{"compound": "CaCd4O5", "space_group": "P-6m2", "method": "a fit to the RPA's screening (on r²SCAN's bands)", "inverse screening length μ [Å⁻¹]": 1.32}
{"compound": "Ga2Si2O7", "space_group": "C2/m", "method": "a fit to the RPA's screening (on r²SCAN's bands)", "inverse screening length μ [Å⁻¹]": 1.47}
{"compound": "In2TeSe", "space_group": "P-6m2", "method": "a fit to the RPA's screening (on r²SCAN's bands)", "inverse screening length μ [Å⁻¹]": 1.12}
{"compound": "Sc3BO6", "space_group": "Pnma", "method": "a fit to the RPA's screening (on r²SCAN's bands)", "inverse screening length μ [Å⁻¹]": 1.45}
{"compound": "calcium magnesium nitride", "space_group": "P-3m1", "method": "a fit to the RPA's screening (on r²SCAN's bands)", "inverse screening length μ [Å⁻¹]": 1.32}
{"compound": "Sb(BF4)F4", "space_group": "Cmcm", "method": "a fit to the RPA's screening (on r²SCAN's bands)", "inverse screening length μ [Å⁻¹]": 1.45}
{"compound": "orthorhombic La2TiO5", "method": "a fit to the RPA's screening (on r²SCAN's bands)", "inverse screening length μ [Å⁻¹]": 1.37}
{"compound": "zirconium triselenide", "space_group": "P2_1/m", "method": "a fit to the RPA's screening (on r²SCAN's bands)", "inverse screening length μ [Å⁻¹]": 1.27}
{"compound": "BaLa2ZnS5", "space_group": "I4/mcm", "method": "a fit to the RPA's screening (on r²SCAN's bands)", "inverse screening length μ [Å⁻¹]": 1.30}
{"compound": "cadmium tin phosphide chalcopyrite", "method": "a fit to the RPA's screening (on r²SCAN's bands)", "inverse screening length μ [Å⁻¹]": 1.19}
{"compound": "CdAl4As4S", "space_group": "Cm", "method": "a fit to the RPA's screening (on r²SCAN's bands)", "inverse screening length μ [Å⁻¹]": 1.18}
{"compound": "Ga2Ge2O7", "space_group": "C2/c", "method": "a fit to the RPA's screening (on r²SCAN's bands)", "inverse screening length μ [Å⁻¹]": 1.39}
{"compound": "indium monotelluride", "space_group": "P6_3/mmc", "method": "a fit to the RPA's screening (on r²SCAN's bands)", "inverse screening length μ [Å⁻¹]": 1.14}
{"compound": "yttrium indium oxide", "space_group": "P6_3cm", "method": "a fit to the RPA's screening (on r²SCAN's bands)", "inverse screening length μ [Å⁻¹]": 1.39}
{"compound": "CaSiP2", "space_group": "P4_12_12", "method": "a fit to the RPA's screening (on r²SCAN's bands)", "inverse screening length μ [Å⁻¹]": 1.24}
{"compound": "sillenite-type bismuth silicon oxide", "method": "a fit to the RPA's screening (on r²SCAN's bands)", "inverse screening length μ [Å⁻¹]": 1.30}
{"compound": "Al2BiAs", "space_group": "I-42d", "method": "a fit to the RPA's screening (on r²SCAN's bands)", "inverse screening length μ [Å⁻¹]": 1.15}
{"compound": "InSb2Se", "space_group": "P-1", "method": "a fit to the RPA's screening (on r²SCAN's bands)", "inverse screening length μ [Å⁻¹]": 1.13}
{"compound": "CaFe2O4-type magnesium aluminate", "method": "a fit to the RPA's screening (on r²SCAN's bands)", "inverse screening length μ [Å⁻¹]": 1.49}
{"compound": "lithium metathiogermanate", "space_group": "P6_1", "method": "a fit to the RPA's screening (on r²SCAN's bands)", "inverse screening length μ [Å⁻¹]": 1.20}
{"compound": "CuTaO3", "space_group": "R-3c", "method": "a fit to the RPA's screening (on r²SCAN's bands)", "inverse screening length μ [Å⁻¹]": 1.42}
{"compound": "LiSiBO4", "space_group": "I-4", "method": "a fit to the RPA's screening (on r²SCAN's bands)", "inverse screening length μ [Å⁻¹]": 1.47}
{"compound": "In4SnSe8", "space_group": "R3m", "method": "a fit to the RPA's screening (on r²SCAN's bands)", "inverse screening length μ [Å⁻¹]": 1.21}
{"compound": "TlAgSe", "space_group": "Pnma", "method": "a fit to the RPA's screening (on r²SCAN's bands)", "inverse screening length μ [Å⁻¹]": 1.24}